{"formula": "lithium calcium germanide (LiCa2Ge6)", "sg": "Amm2, #38", "xc": "r²SCAN", "theoretical band gap [eV]": 0.00}
{"formula": "clinopyroxene ZnSiO3", "xc": "HSE", "theoretical band gap [eV]": 5.55}
{"formula": "bismuth aluminum oxide (Bi3Al5O12)", "sg": "Ia-3d, #230", "xc": "r²SCAN", "theoretical band gap [eV]": 3.65}
{"formula": "WSiO5", "sg": "Cc, #9", "xc": "r2SCAN+U", "theoretical band gap [eV]": 3.19}